Computed values

We ran r2SCAN+D4 with independent particles and r2SCAN+D4's gap, where absorption reaches 1 per μm on ZnZrN2 (space group R-3m, rhombohedral) and found that its photon energy at which the absorption coefficient reaches 1 μm⁻¹ is 1.86 eV.